Computed values

DFT (r2SCAN) predicts that an In atom (bonded to 5 O; 3.93 Å from the defect) at an O vacancy (charge 0; the missing O was bonded to 3 In and 1 Zn; nearest metals Zn at 1.9 Å, In at 1.9 Å, In at 2.1 Å, In at 2.3 Å and Ga at 3.3 Å) in amorphous In-Ga-Zn oxide (In:Ga:Zn = 2:1:3) (remark: not checked against measurements; a learned potential made the glass; with the core hole its sign may differ) has an initial-state In 1s core-level shift (CLS) from the mean In binding energy in the defect-free film of 0.31 eV and an initial-state chemical shift of the In 1s XPS binding energy from the same atom's defect-free value of 0.06 eV.
DFT (LDA) gives orthorhombic antipolar HfO₂ (space group No. 61, Pbca) containing magnesium on 6.25% and tantalum on 12.5% of its cation sites (zero external stress, random alloy modelled by one Hf₂₆Ta₄Mg₂O₆₄ SQS) (remark: not checked against measurements) a relative energy (polar Pca2_1 phase = 0) of -13.1 meV per formula unit.
PBEsol ΔSCF on r2SCAN+rVV10 geometries predicts that an N atom (in a molecule with no bond to the surface; bonded to 2 H and C; accepting an H bond from O) of intact adsorbed ethylenediamine on (101) face of alpha-cristobalite SiO₂ carrying 4.9 hydroxyls per square nanometre as single silanols (at a coverage of 0.61/nm²) (remark: its lab check passed, but had no case like this) has a binding energy Eb of the nitrogen 1s level with respect to the vacuum level of the surface without adsorbates (calibrated to one measured line) of 405.88 eV.
hybrid DFT (HSE06) gives N on O's site next to O on N's site in Si2N2O (Cmc21) (charge +1, spin 1/2, about C1 symmetry, nucleus: Si with 3 N at 1.66 to 1.70 Å and 1 O at 1.78 Å, 1.66 Å from the atom with the most spin) (remark: the isotropic part lacks core polarization) a ²⁹Si isotropic hyperfine coupling constant of 38.8 MHz and an axial spin-dipolar term b of the ²⁹Si A-tensor (A∥ = a_iso + 2b) of -1.59 MHz.